Calculated properties

| crystal | symmetry | case | theory | remark | result |
|---|---|---|---|---|---|
| ordered Ga3.5Al0.5N3As | P3m1 | point defect Zn_Ga (site 4 of 7), sublattice concentration 1/21 | PBEsol | - | DOS within ~0.4 eV of EF 0.125 states/eV per atom |
| CaSnP2O8 | C2/m | - | N12 | - | calculated largest spacing between adjacent energy levels near the Fermi level 3.753 eV; calculated energy of the lowest unoccupied state relative to the highest occupied state 3.753 eV |
| Li2CuSn2 | - | film with its surfaces parallel to the (001) planes, ≈10-Å-thick layer | r2SCAN | - | vacuum work function 3.89 eV |
| Y5Au4Al (101) | P4/mmm | 3.5 Å thin film | HSE06 | - | calculated VBM–CBM gap 0.00 eV |
| ordered Hf0.5Zr0.5Se1.5Te0.5 | C2/m | two-dimensional structure, number of layers: 1 | r2SCAN+D3(BJ) | - | CBM depth below vacuum 5.10 eV |
| Ba3LiZn2Cd3Ga6 | C2 | - | SOGGA11 | - | calculated VBM–CBM gap 0.00 eV |
| Mn2FeNi | I-4m2 | (100) surface, 7.0 Å film | HSE06 | - | calculated VBM–CBM gap 0.00 eV |
| RbCa2Cl5 (100) | Immm | 8.4 Å thin film | HSE12 | - | calculated VBM–CBM gap 6.18 eV |
| ordered In0.1Ga0.1Al0.8As0.4Sb0.6 | Pm | - | PET-MAD-S 1.6 (machine-learned potential) | - | bulk modulus 55 GPa |
| RbCl2F (110) | P4/mmm | 11.2 Å thin film | WC | - | CBM depth below vacuum 3.74 eV |
| NbW2Mo3 (010) | Cmmm | 9.5 Å thin film | r2SCAN+SOC | - | surface formation energy 4.18 J/m^2 |
| FrAt | Pm-3m | - | PBEsol | - | me* 0.18 mₑ |
| CaY5Se6 (010) | C2/m | 12.1 Å thin film | r2SCAN | - | vacuum work function 2.75 eV |
| MnGaGe | P4/nmm | point defect Cu_Ga, sublattice concentration 1/8 | PBEsol | - | unit cell dimension a 3.840 Å; c-axis length 5.819 Å; average distance from the dopant site to its 9 nearest neighbors 2.590 Å; change in cell volume per atom -0.839 % |
| Mo4Cr3 | I4/mmm | - | HSE06 | - | DOS within ~0.4 eV of EF 0.501 states/eV per atom |
| Ti2IrO5 | C2/m | - | PBEsol | doubtful; without LO-TO splitting | highest-frequency Γ mode without LO–TO splitting 721 1/cm |
| Mg2NiO4 | Cmmm | - | HSE06 | doubtful: it includes the strain energy of another functional's geometry | E_f -2.01 eV/atom |
| ordered SrBa0.5Ca1.5NSb | Fmmm | - | PBEsol | - | calculated VBM–CBM gap 0.00 eV |
| Au5Cu2 (001) | C2/c | 10.8 Å thin film | HSE06 | doubtful: the cells may differ in a second way, such as a distortion that only some of them made, so their differences needn't come from the stated change | vacuum work function 4.93 eV |
| CoPtNi4 | Cmmm | - | EAM (force field) | - | atomic volume 11.3 Å³/atom |
| CsB3H3 | Fm-3m | Si substituting for B, 1 in 24 | r2SCAN | doubtful: the cell's symmetry or starting geometry may have kept it from a lower structure | average distance from the impurity site to its closest neighbour 1.473 Å |
| ScPd2Cu | P4/mmm | point defect Cd_Pd, sublattice concentration 1/16 | r2SCAN | - | unit cell dimension a 4.015 Å; c-axis length 3.774 Å; average distance from the dopant site to its 12 nearest neighbors 2.828 Å; change in cell volume per atom 1.802 % |
| AgVO3 | P1 | point defect Zn_Ag (site 2 of 4), sublattice concentration 1/8 | HSE06 | doubtful: it includes the strain energy of another functional's geometry | substitutional energy -1.39 eV |
| Pt6PdSn | P4/mmm | point defect V_Sn^{0}, cell size N_atoms = 32 | r2SCAN+D3(BJ)+SOC | - | DOS within ~0.4 eV of EF 0.985 states/eV per atom |
| NaRhS2 | P-3m1 | - | mTASK | doubtful | me* 0.53 mₑ |
| B20 NiSi | - | point defect Au_Si, sublattice concentration 1/16 | HSE06 | - | substitutional energy -0.34 eV |
| PdAu6Al | Fmmm | - | MS-PBEl | - | calculated VBM–CBM gap 0.00 eV |
| CsThS2F | P2_1/m | - | r2SCAN | - | minimum atomic pair distance r_min 2.187 Å |
| Ca3PBr3 | Pm-3m | point defect Cu_Ca, with 16.7% copper | PBEsol | doubtful: the moment doesn't fit the electron count, so bands are partly filled on this k-mesh | net spin magnetic moment per cell 0.870 μB; maximum site-projected spin moment 0.204 μB |
| ordered SnCd0.75Hg0.25Se2 | R3m | - | HSE06+D3 | - | ρ 5.548 g/cm3; mean nearest-neighbour (NN) spacing 2.655 Å; unit cell dimension a 8.371 Å; c-axis length 24.33 Å; average bond length from Hg to its 4 closest atoms 2.649 Å; average bond length from Cd to its 4 closest atoms 2.656 Å |
| Ba2TiRuO6 | Cmmm | point defect La_Ba, sublattice concentration 1/6 | r2SCAN | - | unit cell dimension a 7.971 Å; unit-cell parameter b 7.971 Å; c-axis length 3.991 Å; average distance from the dopant site to its 12 nearest neighbors 2.741 Å; change in cell volume per atom -0.853 % |
| AlPtPd2 | C2/m | - | r2SCAN+SOC | - | DOS within ~0.4 eV of EF 0.688 states/eV per atom |